Calculated properties

Compound & Case & Functional & Remark & Interfacial O–Cr contact density (O in the film, Cr in the electrode) [per nm²] & Minimum d(O–Cr) across the interface (film O, electrode Cr) [Å] & Mean contact distance between the film's oxygen and the electrode's chromium atoms [Å] & Interfacial Zr–Cr contact density (Zr in the film, Cr in the electrode) [per nm²] & Minimum d(Zr–Cr) across the interface (film Zr, electrode Cr) [Å] & Mean contact distance between the film's zirconium and the electrode's chromium atoms [Å] \\
\hline
shorted FeCAP made of (001)-oriented Pca21 ZrO2 and Cr(110) electrodes & 8 cation planes thick, bcc Cr strained to fit the film, abrupt single-domain model, polarization counted from cubic fluorite, at the interface that the polarization points toward & r2SCAN+rVV10 & not checked against measurements & 16.3 & 1.92 & 2.06 & 40.0 & 2.62 & 3.16 \\